First-principles data

[ωB97M-V/C-PCM//B3LYP-D4] the aqueous cleavage of the Si-O bond of Si(CH3)2(OH)-OSi(OH)3 (a cluster model of a low-k organosilicate) by HF with HCl, 3 further explicit waters, etchant at 1 mol/L, its parts already together, an alternative to the lowest path found, associative path (remark: this method missed its lab check): Gibbs energy of activation at 25 °C taken as the largest increase from the reactants or any preceding minimum = 68.3 kJ/mol
[LC-ωPBE-D3(BJ)/SMD//B3LYP-D4] the aqueous cleavage of the Si-H bond of SiH(SiH3)2-H (a cluster model of silicon) by F⁻, 6 further explicit waters, etchant at 1 mol/L, an alternative to the lowest path found, direct path with no adduct (remark: this method missed its lab check): Gibbs energy of activation at 25 °C taken as the largest increase from the reactants or any preceding minimum = 116.3 kJ/mol
[LC-ωPBE-D3(BJ)/SMD//B3LYP-D4] the aqueous oxidation of the Si-Si bond of SiH(SiH3)2-SiH3 (a cluster model of silicon) by HO2⁻, no further explicit waters, etchant at 1 mol/L, an alternative to the lowest path found, multistep oxidation (remark: this method missed its lab check; rough, as a constrained structure stands in for a saddle; with so few waters the barrier may be far off): Gibbs energy of activation at 25 °C taken as the largest increase from the reactants or any preceding minimum = 34.2 kJ/mol
[ωB97M-V/C-PCM//B3LYP-D4] wet-etch step in which aqueous F⁻ breaks the Ta-O bond of the Ta2O5 cluster model TaO(OH)2-OTaO(OH)2, plus 6 explicit H2O, etchant conc. 1 M, route beginning with attachment of the incoming group to the metal (remark: this method missed its lab check; the metal has fewer neighbors than in many solids, so may react far more easily than its film; the metal may hold too few waters; ωB97M-V's barriers on metals are below measured ones; forms with a further bridge, which can be much lower, were left out): Gibbs energy of activation at 25 °C taken as the largest increase from the reactants or any preceding minimum = 67.3 kJ/mol, log₁₀(k_TST/s⁻¹) per bond (25 °C, [etchant] = 1 M) = 1.0
[PBE0-D3(BJ)/SMD//B3LYP-D4] hydrolytic cleavage of the germanium–silicon bond of the SiGe model compound Ge(SiH3)(OH)F-SiH3 by H2O in an aqueous medium, in pure water, 3 extra waters treated explicitly, direct reaction without adduct formation, not the most favorable pathway found (remark: this method missed its lab check; ωB97M-V's barriers for Ge and SiGe are far above those from measured etch rates): Gibbs energy of activation at 25 °C taken as the largest increase from the reactants or any preceding minimum = 149.8 kJ/mol
[PBE0-D3(BJ)/SMD//B3LYP-D4] Si–Ge bond scission in Si(GeH3)3-GeH3, a molecular model of SiGe, via acidic hydrolysis with H3O⁺ in water, reactants plus 3 explicit H2O, etchant conc. 1 M, direct non-adduct route (remark: this method missed its lab check; probably too high, as the hydronium must stay beside the bond; ωB97M-V's barriers for Ge and SiGe are far above those from measured etch rates): Gibbs energy of activation at 25 °C taken as the largest increase from the reactants or any preceding minimum = 193.8 kJ/mol, log₁₀(k_TST/s⁻¹) per bond (25 °C, [etchant] = 1 M) = -21.2
[ωB97M-V/SMD//B3LYP-D4] oxidative reaction of CH3C(O)OOH with the Si–Si linkage of the silicon model cluster Si(OH)3–SiF3 in aqueous medium, with 3 extra water molecules treated explicitly, 1 mol L⁻¹ etchant, oxidation via a multistep mechanism (remark: this method missed its lab check): Gibbs energy of activation at 25 °C taken as the largest increase from the reactants or any preceding minimum = 31.6 kJ/mol, log₁₀(k_TST/s⁻¹) per bond (25 °C, [etchant] = 1 M) = 7.3, Eyring log(k_2/M⁻¹ s⁻¹) per bond at 25 °C and infinite dilution = 7.3
[ωB97M-V/C-PCM//B3LYP-D4] aqueous oxidation of the Si-Ge bond of Si(OH)-Ge at a corner of a ten-atom cage cut from silicon and capped with H, as on a (111) face, with Si elsewhere (a cluster model of SiGe) by H2O2, with 3 extra water molecules treated explicitly, 1 mol L⁻¹ etchant, oxidation via a multistep mechanism (remark: this method missed its lab check; ωB97M-V's barriers for Ge and SiGe are far above those from measured etch rates): Gibbs energy of activation at 25 °C taken as the largest increase from the reactants or any preceding minimum = 89.9 kJ/mol, log₁₀(k_TST/s⁻¹) per bond (25 °C, [etchant] = 1 M) = -3.0
[LC-ωPBE-D3(BJ)/SMD//B3LYP-D4] attack of aqueous HF2⁻, accompanied by NH4⁺, that breaks the Ge–Ge bond of the Ge cluster model Ge(GeH3)2(OH)-GeH3, 3 additional explicit water molecules, 1 M preassociated etchant, direct pathway without adduct formation (remark: this method missed its lab check; ωB97M-V's barriers for Ge and SiGe are far above those from measured etch rates): Gibbs energy of activation at 25 °C taken as the largest increase from the reactants or any preceding minimum = 147.1 kJ/mol, log10 of the pseudo-first-order Eyring rate constant per bond in s⁻¹ at 25 °C and 1 mol/L preassociated etchant = -13.0
[PBE0-D3(BJ)/SMD//B3LYP-D4] reaction of SiF3-N(SiH3)2 (cluster model of silicon nitride) with H2O2 in water that cleaves the Si-N bond of the cluster while leaving the O-O bond of H2O2 intact, associative alternative to the lowest reaction path identified, at 1 M etchant with 3 more explicit waters (remark: this method missed its lab check; ωB97M-V's Si-N barriers are far below those from measured etch rates): Gibbs energy of activation at 25 °C taken as the largest increase from the reactants or any preceding minimum = 52.2 kJ/mol
[ωB97M-V/C-PCM//B3LYP-D4] aqueous hydrolysis, with H3PO4 assisting, of the Si-O bond joining Si(CH2Cl)(CH3)2 and OSiH3 in a silylated-oxide or low-k-film cluster model, reactants plus 3 explicit H2O, etchant conc. 1 M, direct non-adduct route (remark: this method missed its lab check): Gibbs energy of activation at 25 °C taken as the largest increase from the reactants or any preceding minimum = 118.5 kJ/mol, log₁₀(k_TST/s⁻¹) per bond (25 °C, [etchant] = 1 M) = -8.0
[ωB97M-V/SMD//B3LYP-D4] aqueous-phase scission of the silicon–oxygen bond in SiF3-OSi(OH)3 (a molecular model for SiO2) by the HF2⁻ ion, 4 additional explicit water molecules, 1 M etchant, associative mechanism (remark: this method missed its lab check): Gibbs energy of activation at 25 °C taken as the largest increase from the reactants or any preceding minimum = 21.5 kJ/mol, log₁₀(k_TST/s⁻¹) per bond (25 °C, [etchant] = 1 M) = 9.0